Simulation summary

* Li2Ge2O5 (space group Ccc2): SevenNet-l3i5 (machine-learned potential) enthalpy of formation -1.86 eV per atom
* Li5TaO5 (space group C2/m), -1.6% uniaxial strain along [100]: hybrid DFT (HSE06) calculated band gap 5.23 eV
* Ge1 Ni2 Pt2 Si3 (space group Pm, #6): MACE-MPA-0 (machine-learned potential) volume 14.1 Å3/atom
* 1T-HfSe₂ (space group P3̄m1, #164): hybrid DFT (HSE06) calculated band gap 0.91 eV [observed: band gap 1.1 eV]
* O3 Sn1 Sr1 (space group Pm3̄m, #221), at 10 GPa: DFT (PBEsol) cell length a 3.989 Å, density 6.654 g/cc, average distance from each atom to its closest neighbor 2.160 Å, ⟨d⟩ from the Sn site to its 6 NNs 1.994 Å [observed: O3 Sn1 Sr1 (perovskite, Pnma) at ambient pressure: density 6.434 g/cm³ (from unit-cell volume)]
* Cl1 Cu1 La1 P1 (space group R3m, #160): DFT (PBE) electron effective mass 1.01 m_e
* Al1 C1 Ni3 (space group Pm3̄m, #221), biaxial ε∥ = -1.5%, (001) plane: DFT (PBE) density 6.785 g/cc, average distance from each atom to its closest neighbor 2.022 Å, shortest bond length from Ni to its first coordination sphere 1.858 Å, maximum distance from Ni to its first-shell neighbors 1.905 Å, ε⊥ (normal to the (001) plane) 0.978 %
* HfSi3O8 (space group C2), at 9 GPa: DFT (PBEsol) density 5.716 g/cc, average distance from each atom to its closest neighbor 1.662 Å, ⟨d⟩ from the Hf site to its 4 NNs 2.070 Å